HSE run on K2Hg(SeO3)2 [R-3m, #166] finished: calculated smallest valence-to-conduction band separation at the same k-point = 3.80 eV